Computed values

Compound	Symmetry	Theory	Remark	Maximum on-site magnetic moment [μ_B]	Js [T]	Unsigned degree of spin polarisation at EF [%]	Energy of the lowest non-ferromagnetic order relative to the ferromagnetic state [meV per magnetic atom]
Dy4VMn3BeB15	Pm	DFT-r2SCAN	4f moments left out	2.21	0.00	0.00	-15